Compound  Space group  System  Theory  Remark  CBM effective mass [m_e]
1T-VCl2  -  -  PBE+D3(BJ)  not the ground state  1.21
ScGaO3  R32  -  revPBE  -  0.44
orthorhombic O4 Si1 Sn1  Cmmm, no. 65  +2% equibiaxial strain in (001), other strain components zero  SCAN  -  0.27
tetragonal Hg1 Mg1 S2  P-4m2, no. 115  -  PBEsol  -  0.15